We ran r²SCAN on LiNbO3-type FeScO3 and found that its bulk elastic modulus is 191 GPa.

We ran r²SCAN on Pt4CuIn4 [P-6m2, hexagonal] and found that its bulk elastic modulus is 137 GPa.

When Al3VO7 [R3, rhombohedral] is calculated with r²SCAN, the bulk elastic modulus is 128 GPa.

We ran r²SCAN on NbV2S [Cmcm, orthorhombic] and found that its bulk elastic modulus is 214 GPa.